Calculated properties

We ran DFT (r2SCAN) on Heusler DyAg2In and found that its E_form is -0.42 eV/atom.

When Au4SnSb3 in Pm-3m, #221 is calculated with DFT (r2SCAN), the E_form is -0.04 eV/atom.

When Sc2CoNiAl in Imm2, #44 is calculated with DFT (r2SCAN), the E_form is -0.47 eV/atom.

We ran r2SCAN+rVV10 on Pr2Nd2NCl5 in C2/m, #12 and found that its E_form is -2.24 eV/atom.

We ran DFT (r2SCAN) on Rb3PbZn2F9 in P-3m1 and found that its E_form is -2.76 eV/atom.

When Ca4MnFe3O10 in P21/c is calculated with r2SCAN+U, the E_form is -2.50 eV/atom.

When RbU(PO4)2 in P-3m1, #164 is calculated with r2SCAN+U, the E_form is -2.82 eV/atom.

We ran DFT (r2SCAN) on Ru2GaAs in P4/mmm and found that its E_form is -0.24 eV/atom.

When La2Pd4SnSi3 in P-4m2, #115 is calculated with DFT (r2SCAN), the E_form is -0.89 eV/atom.

When Sc8GeP3Te4 in R-3m is calculated with DFT (r2SCAN), the E_form is -1.48 eV/atom.

We ran DFT (r2SCAN) on CaHfAu2 in P4/mmm and found that its E_form is -0.63 eV/atom.

When CsZn2PuBr8 in R-3 is calculated with r2SCAN+rVV10, the E_form is -1.49 eV/atom.

When YAlO3 in Cmcm is calculated with DFT (r2SCAN), the E_form is -3.56 eV/atom. In experiments on YAlO3 (perovskite, Pnma), the formation enthalpy is -1813.4 kJ/mol, or -3.7589 eV/atom (298 K).

When LaPdGa2Ge in Imm2, #44 is calculated with DFT (r2SCAN), the E_form is -0.77 eV/atom.

We ran DFT (r2SCAN) on Ni9Al2Sb in P4/mmm, #123 and found that its E_form is -0.32 eV/atom.

We ran DFT (r2SCAN) on NiInZrS3 in P-1 and found that its E_form is -1.09 eV/atom.

We ran DFT (r2SCAN) on Ta3Mo2Rh in Cmmm, #65 and found that its E_form is -0.35 eV/atom.

When Sr2IrPt3Al4 in P-4m2, #115 is calculated with DFT (r2SCAN), the E_form is -1.01 eV/atom.

When Ni9CuGa2 in P4/mmm, #123 is calculated with DFT (r2SCAN), the E_form is -0.16 eV/atom.

When LaAgSb2 in P4/nmm, #129 is calculated with r2SCAN+rVV10, the E_form is -0.86 eV/atom.

We ran r2SCAN+rVV10 on Ba4SbTe2I in P2/m, #10 and found that its E_form is -1.87 eV/atom.

When Sc4ZrP5 in Immm, #71 is calculated with DFT (r2SCAN), the E_form is -1.68 eV/atom.

When Fr2NpO3 in Cmc2_1, #36 is calculated with r2SCAN+rVV10, the E_form is -2.48 eV/atom.

When LaRhSe3 in Pnma, #62 is calculated with DFT (r2SCAN), the E_form is -1.43 eV/atom.